First-principles data

With rev-vdW-DF2, we obtain for CH3CHO adsorbed on Pt(111) a shortest C-Pt distance (adsorbate C, surface Pt) of 2.09 Å, a shortest O-Pt distance (adsorbate O, surface Pt) of 2.18 Å, an internal C-H bond length of the adsorbate of 1.10 Å, a C–C bond distance in the adsorbate of 1.51 Å and an internal C-O bond length of the adsorbate of 1.39 Å.